hybrid DFT (HSE06) run on MgZnSe₄C₄N₄ (space group P1̄) finished: calculated direct band gap = 4.32 eV
DFT (r2SCAN) run on Ca₂AsBr (space group R3̄m) finished: calculated direct band gap = 2.09 eV